Computed values

| Compound | System | Functional | Remark | Result |
|---|---|---|---|---|
| amorphous indium zinc oxide with an atomic In:Zn ratio of 1:5 | O atom (bonded to 3 Zn; to 1 In and 3 Zn without the defect; 2.88 Å from the defect) at interstitial H (charge -1; as a hydroxyl; nearest metals In at 2.3 Å, Zn at 2.4 Å, Zn at 2.5 Å, Zn at 2.5 Å and Zn at 2.6 Å) | DFT (r2SCAN) | such values missed their lab check; a learned potential made the glass; metals trap two of the electrons, and in HSE06 such forms are almost never as stable as charge +1 | quadrupole coupling C_Q of ¹⁷O 2.93 MHz; field-gradient asymmetry η 0.30 |
| SiHI* ⟶ SiI* + H* dissociation on the mixed Ru/Si-terminated (110) facet of RuSi (CsCl type) | - | RPBE//rev-vdW-DF2 | not checked against measurements | reaction energy (each species adsorbed separately) -0.03 eV |